First-principles data

When the gas-phase reaction [ZnH(NEtMe)]2 → 2 ZnH(NEtMe) is calculated with ωB97M(2)//PBE0-D3(BJ) (remark: not checked against measurements), the dissociation enthalpy at 298 K is 146.5 kJ/mol.